DFT results

We ran r²SCAN on the (100) surface of VMoC (I-4m2) (8.3 Å film) and found that its surface energy is 2.3 J/m². When the (112̄0) facet of cadmium germanium nitride (CdGeN₂) (P3m1) (4.9 Å film) is calculated with PW91 (remark: doubtful: it includes the strain energy of another functional's geometry), the surface energy is 0.8 J/m². We ran r²SCAN on the (11-20) surface of InBPAs (P3m1) (7.4 Å film) (remark: doubtful: it includes the strain energy of another functional's geometry) and found that its surface energy is 0.3 J/m². We ran GGA-PBEsol on GaAl₄As₃Sb₂ (112̄0) (R3m) (6.2 Å film) and found that its surface energy is 0.7 J/m². When alpha-lithium nitride (101̄0) (12.5 Å film) is calculated with GGA-PBE (remark: doubtful: it includes the strain energy of another functional's geometry), the surface energy is 0.5 J/m². When Al₃GaP₄ (010) (Cm) (9.6 Å film) is calculated with PET-MAD-S 1.6 (machine-learned potential), the surface energy is 0.9 J/m². When the (100) surface of SiHfO4 (P4/nbm) (7.5 Å film) is calculated with SevenNet-l3i5 (machine-learned potential), the surface energy is 0.8 J/m². We ran GGA-PBE on SnGe₂SeTe₂ (010) (P3m1) (8.5 Å film) and found that its surface energy is 0.2 J/m².